Simulation summary

At the r²SCAN+rVV10 level, the (010) surface of Ba(O2)2 (C2/c) shows a specific surface energy of 0.4 J/m². At the a thermal average over PBEsol's bands (fitted to HSE06's, with spin-orbit coupling) level, tetragonal SrCu₂O₂ (No. 141) (carriers: both) shows an electron conductivity effective mass (HSE06) of 0.372 m_e.